Formula	Symmetry	System	Method	Remark	Result
monoclinic HgCd3SeTe3(010) surface	Cm	thickness t = 11.3 Å	HISS	-	electron affinity 4.06 eV
RuIr6Ni	P4/mmm	-	WC	-	DOS within ~0.4 eV of EF 1.054 states/eV per atom
MgTe	Pmmn	(010) surface, 7.0 Å film	HISS+SOC	-	electron affinity 3.10 eV
monoclinic Ga2In2P3As	Pm	Ge incorporated on the In sublattice (Ge_In) (site 1 of 4), 1 out of 8	DFT-PBEsol	doubtful	cell spin magnetic moment 0.262 Bohr magnetons; highest spin magnetic moment among all atomic sites 0.038 Bohr magnetons
monoclinic ZnCdMg2O4	Pm	neutral O vacancy (V_O) (site 6 of 8), 64-atom cell, chemical potentials of the pure elements	DFT-HSE06	-	defect formation enthalpy ΔHf 4.52 eV
monoclinic SnCu2Ca2(100) surface	C2/c	thickness t = 14.1 Å	OFR2	-	electron work function 2.52 eV
Ru2PtAl3	Cmmm	-	DFT-PBEsol	-	bulk modulus 218 GPa
tetragonal Ga2WHf2(100) surface	P4/mbm	thickness t = 3.4 Å	DFT-r2SCAN	-	electron work function 4.07 eV
orthorhombic ScPoBr	Pmmn	sheet, N = 2 layers	r2SCAN+D3(BJ)-ATM	-	electron affinity 4.44 eV
rhombohedral Sn2Pd3Sc2(11-20) surface	R3m	thickness t = 9.1 Å	DFT-HSE06	doubtful: it includes the strain energy of another functional's geometry	specific surface energy 1.29 J/m²
rhombohedral Pd6Ca8Sr	R-3	-	DFT-r2SCAN	-	DOS within ~0.4 eV of EF 0.436 states/eV per atom
tetragonal AlWTaTi(110) surface	P4mm	thickness t = 11.5 Å	DFT-PBEsol	-	electron work function 4.87 eV